Crystal; System; Functional; Remark; Energy to split into adsorbed clusters of 2 and 2 atoms [eV]
Cu_4/Ge(100)-p(2×2), clean, asymmetric dimers; putative global minimum, unreacted with the surface; rev-vdW-DF2; "the same calculation in r2SCAN+rVV10 missed its lab check; may include a change of the surface itself; an atom lies within the surface; includes a change of depth between the clusters; a cluster reacted with the surface in this method"; -0.17